{"compound": "tetragonal BaO₂", "system": "sheared by +3.6% between the [001] and [110] axes", "method": "PBEsol", "strain energy [meV atom⁻¹]": 2.013, "shear component of the stress tensor [GPa]": 1.118}
{"compound": "Hf3C2N", "space_group": "P-3m1", "system": "+5.4% shear strain between [0001] and [1-100]", "method": "SevenNet-0 (machine-learned potential)", "strain energy [meV atom⁻¹]": 16.89, "shear component of the stress tensor [GPa]": 8.337}
{"compound": "NaBC", "space_group": "No. 194", "system": "+1.5% (0001) biaxial strain", "method": "PBEsol", "strain energy [meV atom⁻¹]": 7.154, "average in-plane stress (tensile positive) [GPa]": 7.960}
{"compound": "MgZn₃Te₄", "space_group": "No. 215", "system": "+3% (110) biaxial strain", "method": "MACE-MPA-0+D3(BJ) (machine-learned potential)", "strain energy [meV atom⁻¹]": 13.39, "average in-plane stress (tensile positive) [GPa]": 2.367}
{"compound": "VCoSi", "space_group": "No. 216", "system": "+1.6% (001) biaxial strain", "method": "PET-OMat-S (machine-learned potential)", "strain energy [meV atom⁻¹]": 6.912, "average in-plane stress (tensile positive) [GPa]": 5.175}
{"compound": "InGaAl4P6", "space_group": "P3m1", "system": "-3% biaxial strain in the (0001) plane, other dimensions held", "method": "MS0", "strain energy [meV atom⁻¹]": 27.07, "average in-plane stress (tensile positive) [GPa]": -7.250}
{"compound": "Ca₅Se₄Te", "space_group": "No. 87", "system": "(001) in-plane biaxial strain of -3%, no out-of-plane cell relaxation", "method": "PET-OMAD-S+D3(BJ) (machine-learned potential)", "strain energy [meV atom⁻¹]": 22.73, "average in-plane stress (tensile positive) [GPa]": -5.268}
{"compound": "AlInSbBi", "space_group": "No. 25", "system": "-1.6% (010) biaxial strain", "method": "PBEsol", "strain energy [meV atom⁻¹]": 4.370, "average in-plane stress (tensile positive) [GPa]": -1.337}
{"compound": "InGa₄P₅", "space_group": "No. 160", "system": "under uniaxial strain of -2% in the [0001] direction", "method": "SG4", "strain energy [meV atom⁻¹]": 4.048, "uniaxial stress σ (positive in tension) [GPa]": -2.980}
{"compound": "ScSbO4", "space_group": "Cmmm", "system": "-1% biaxial strain in the (010) plane", "method": "MACE-MPA-0 (machine-learned potential)", "strain energy [meV atom⁻¹]": 3.936, "average in-plane stress (tensile positive) [GPa]": -5.269}
{"compound": "BeMgZn₂S₄", "space_group": "No. 111", "system": "-0.5% (100) biaxial strain", "method": "r2SCAN", "strain energy [meV atom⁻¹]": 0.293, "average in-plane stress (tensile positive) [GPa]": -0.502}
{"compound": "MgCd₂Te₃", "space_group": "No. 36", "system": "-2.25% [001] uniaxial strain, lateral dimensions fixed", "method": "TM", "strain energy [meV atom⁻¹]": 3.970, "uniaxial stress σ (positive in tension) [GPa]": -1.514}
{"compound": "Mg2Si", "space_group": "Fm-3m", "system": "-3.6% uniaxial strain along [001], other dimensions held", "method": "r2SCAN", "strain energy [meV atom⁻¹]": 11.62, "uniaxial stress σ (positive in tension) [GPa]": -5.020}
{"compound": "MoN₂", "space_group": "No. 194", "system": "under uniaxial strain of -1.2% in the [112̄0] direction", "method": "PET-OMAD-S (machine-learned potential)", "strain energy [meV atom⁻¹]": 1.688, "uniaxial stress σ (positive in tension) [GPa]": -4.858}
{"compound": "CdHg4Se3Te2", "space_group": "Imm2", "system": "+0.8% biaxial strain in the (001) plane", "method": "PET-OMat-S (machine-learned potential)", "strain energy [meV atom⁻¹]": 0.473, "average in-plane stress (tensile positive) [GPa]": 0.284}
{"compound": "Pb₂SeTe", "space_group": "No. 166", "system": "+1.5% (0001) biaxial strain", "method": "GFN1-xTB (tight binding)", "strain energy [meV atom⁻¹]": 3.154, "average in-plane stress (tensile positive) [GPa]": 1.207}
{"compound": "AgAlSnS₄", "space_group": "No. 82", "system": "-0.8% (001) biaxial strain", "method": "PBEsol", "strain energy [meV atom⁻¹]": 0.304, "average in-plane stress (tensile positive) [GPa]": -0.266}
{"compound": "Cr2MoVN4", "space_group": "P3m1", "system": "+2.4% biaxial strain in the (0001) plane, other dimensions held", "method": "MACE-MPA-0 (machine-learned potential)", "strain energy [meV atom⁻¹]": 20.67, "average in-plane stress (tensile positive) [GPa]": 14.50}
{"compound": "post-perovskite MgGeO₃", "space_group": "No. 63", "system": "-0.5% (100) biaxial strain", "method": "PBEsol", "strain energy [meV atom⁻¹]": 0.642, "average in-plane stress (tensile positive) [GPa]": -2.267}
{"compound": "NbO-type WN", "system": "+1% (001) biaxial strain", "method": "MACE-MPA-0 (machine-learned potential)", "strain energy [meV atom⁻¹]": 3.995, "average in-plane stress (tensile positive) [GPa]": 5.364}
{"compound": "Ga₂Te₃", "space_group": "No. 109", "system": "(001) in-plane biaxial strain of +1.5%, no out-of-plane cell relaxation", "method": "r2SCAN", "strain energy [meV atom⁻¹]": 3.086, "average in-plane stress (tensile positive) [GPa]": 0.892}
{"compound": "MnP-type NiGe", "system": "-2% (001) biaxial strain", "method": "r2SCAN", "remark": "doubtful", "strain energy [meV atom⁻¹]": 7.706}
{"compound": "MgZnTe₂", "space_group": "No. 115", "system": "under uniaxial strain of -2.4% in the [001] direction", "method": "PBEsol", "strain energy [meV atom⁻¹]": 1.777, "uniaxial stress σ (positive in tension) [GPa]": -0.717}
{"compound": "galena (PbS)", "space_group": "Fm-3m", "system": "+2% biaxial strain in the (111) plane", "method": "PET-OMAD-S (machine-learned potential)", "strain energy [meV atom⁻¹]": 3.678, "average in-plane stress (tensile positive) [GPa]": 1.147}
{"compound": "rock-salt NbC", "space_group": "No. 225", "system": "sheared by +3.6% between the [110] and [001] axes", "method": "MEAM (force field)", "strain energy [meV atom⁻¹]": 8.249, "shear component of the stress tensor [GPa]": 6.154}
{"compound": "lithium niobite (LiNbO₂)", "system": "+2% (101̄0) biaxial strain", "method": "PET-OMat-S+D3(BJ) (machine-learned potential)", "strain energy [meV atom⁻¹]": 7.967, "average in-plane stress (tensile positive) [GPa]": 6.271}
{"compound": "CuInTe2", "space_group": "I-42d", "system": "+5.4% shear strain between [110] and [001]", "method": "CHGNet 0.3.0 (machine-learned potential)", "strain energy [meV atom⁻¹]": 0.682, "shear component of the stress tensor [GPa]": 0.139}
{"compound": "FePtNi₁₀", "space_group": "No. 12", "system": "under uniaxial strain of -2.4% in the [010] direction", "method": "EAM (force field)", "strain energy [meV atom⁻¹]": 2.071, "uniaxial stress σ (positive in tension) [GPa]": -2.366}
{"compound": "In3AlP2As2", "space_group": "Amm2", "system": "+1% uniaxial strain along [001]", "method": "r2SCAN+D3(BJ)", "strain energy [meV atom⁻¹]": 0.492, "uniaxial stress σ (positive in tension) [GPa]": 0.631}
{"compound": "InGa₂AlP₄", "space_group": "No. 111", "system": "+1% (001) biaxial strain", "method": "PET-OMAD-S+D3(BJ) (machine-learned potential)", "strain energy [meV atom⁻¹]": 1.348, "average in-plane stress (tensile positive) [GPa]": 1.028}
{"compound": "Cs₂SnHgBr₆", "space_group": "No. 148", "system": "+2.4% (0001) biaxial strain", "method": "PBEsol", "strain energy [meV atom⁻¹]": 3.845, "average in-plane stress (tensile positive) [GPa]": 0.722}
{"compound": "chalcopyrite CdGeAs2", "space_group": "I-42d", "system": "+3% uniaxial strain along [110], other dimensions held", "method": "PBEsol", "strain energy [meV atom⁻¹]": 7.059, "uniaxial stress σ (positive in tension) [GPa]": 2.934}